DFT results

amorphous SiO2/largely crystalline HfO2 with an oxide layer of 75% Ge and 25% In; r2SCAN (remark: a learned potential made the glass); change in threshold voltage: -0.107 V; thickness increase: 2.643 Å; energy per cation with respect to the bulk crystalline oxide: 0.327 eV
a-SiO2/largely crystalline HfO2 stack with a dipole layer of 75% Pr/25% Sr oxide; r2SCAN (remark: a learned potential made the glass); change in threshold voltage: -0.801 V; thickness increase: 2.737 Å; energy per cation with respect to the bulk crystalline oxide: -0.679 eV
a-SiO2/largely crystalline HfO2 with an oxide layer holding 10.9×10¹⁴ Y cations per cm²; r2SCAN (remark: a learned potential made the glass; this method failed its lab check); change in threshold voltage: -0.667 V; thickness increase: 3.839 Å; energy per cation with respect to the bulk crystalline oxide: -0.014 eV
a-SiO2/largely crystalline HfO2 with an oxide layer holding 3.6×10¹⁴ Eu cations per cm²; r2SCAN (remark: a learned potential made the glass; this method failed its lab check); change in threshold voltage: -0.260 V; thickness increase: 1.367 Å; energy per cation with respect to the bulk crystalline oxide: -0.229 eV
a-SiO2/largely crystalline HfO2 with an oxide layer holding 10.9×10¹⁴ Be cations per cm²; r2SCAN (remark: a learned potential made the glass; this method failed its lab check); change in threshold voltage: -0.054 V; thickness increase: 1.651 Å; energy per cation with respect to the bulk crystalline oxide: 0.500 eV
amorphous SiO2/largely crystalline HfO2 with an oxide layer of 50% Ba and 50% In; r2SCAN (remark: a learned potential made the glass); change in threshold voltage: -0.942 V; thickness increase: 2.740 Å; energy per cation with respect to the bulk crystalline oxide: -0.677 eV
a-SiO2/largely crystalline HfO2 stack with a dipole layer of 75% La/25% B oxide; r2SCAN (remark: a learned potential made the glass); change in threshold voltage: -0.609 V; thickness increase: 2.711 Å; energy per cation with respect to the bulk crystalline oxide: -0.478 eV
a-SiO2/largely crystalline HfO2 stack with a dipole layer of 75% In/25% La oxide; r2SCAN (remark: a learned potential made the glass); change in threshold voltage: -0.252 V; thickness increase: 2.495 Å; energy per cation with respect to the bulk crystalline oxide: 0.104 eV
amorphous SiO2/largely crystalline HfO2 with an oxide layer of 75% Zr and 25% Ta; r2SCAN (remark: a learned potential made the glass); change in threshold voltage: -0.126 V; thickness increase: 2.827 Å; energy per cation with respect to the bulk crystalline oxide: 0.351 eV
a-SiO2/largely crystalline HfO2 stack with a dipole layer of 75% In/25% Ta oxide; r2SCAN (remark: a learned potential made the glass); change in threshold voltage: -0.159 V; thickness increase: 2.647 Å; energy per cation with respect to the bulk crystalline oxide: 0.359 eV
a-SiO2/largely crystalline HfO2 stack with a dipole layer of 75% Ge/25% Y oxide; r2SCAN (remark: a learned potential made the glass); change in threshold voltage: -0.084 V; thickness increase: 2.658 Å; energy per cation with respect to the bulk crystalline oxide: 0.184 eV
amorphous SiO2/largely crystalline HfO2 with a mixed oxide layer of 50% B and 50% Ba at 10.9×10¹⁴ cations/cm²; r2SCAN (remark: a learned potential made the glass; this method failed its lab check); change in threshold voltage: -1.171 V; thickness increase: 3.901 Å; energy per cation with respect to the bulk crystalline oxide: -0.903 eV
a-SiO2/largely crystalline HfO2 stack with a dipole layer of 75% Ac/25% Mg oxide; r2SCAN (remark: a learned potential made the glass); change in threshold voltage: -0.437 V; thickness increase: 2.903 Å; energy per cation with respect to the bulk crystalline oxide: -0.505 eV
a-SiO2/largely crystalline HfO2 stack with a dipole layer of 50% Eu/50% Rb oxide; r2SCAN (remark: a learned potential made the glass); change in threshold voltage: -1.350 V; thickness increase: 2.817 Å; energy per cation with respect to the bulk crystalline oxide: -1.070 eV